Calculations on Al(CH3)ClI on Al-terminated D0₂₃-ZrAl3(110) with rev-vdW-DF2 (remark: this method missed its lab check on binding energies; some starts fell apart, so it may be short-lived) yield a harmonic-oscillator adsorption free energy at 10 Pa, 200 °C of -0.66 eV, a harmonic-oscillator adsorption free energy at 10 Pa, 300 °C of -0.39 eV and a harmonic-oscillator adsorption free energy at 10 Pa, 400 °C of -0.12 eV. With rev-vdW-DF2, we obtain for Al(CH2CHCH2)I2 surface species on a Ni2Al3(10-11) slab with aluminum termination (remark: this method missed its lab check on binding energies) a harmonic-oscillator adsorption free energy at 10 Pa, 200 °C of -1.79 eV, a harmonic-oscillator adsorption free energy at 10 Pa, 300 °C of -1.47 eV and a harmonic-oscillator adsorption free energy at 10 Pa, 400 °C of -1.15 eV.